crystal & case & functional & remark & log10 of the uptake rate ratio of Mo(110) to Si$_{3}$N$_{4}$ at 150 °C \\
\hline
bare Mo(110) vs. amorphous Si$_{3}$N$_{4}$, NH$_{2}$ and NH densities 4.3 and 4.3 nm⁻² & initial uptake of tetrakis(dimethylamido)molybdenum after the inhibitor acetic acid (100 Pa; a full layer wherever it stays), P$_{prec}$ = 10 Pa & transition-state theory on rev-vdW-DF2//r2SCAN+rVV10 (no better than guessing on published processes) & this method missed its lab check on sticking probabilities; first steps on ideal surfaces, not a film's selectivity; one patch of a glass that a learned potential made; the reference surface relaxed to a lower form; the slab has a lower form; this approach missed its lab check on selectivity; uptake on Si3N4 may be too low & 12.5 \\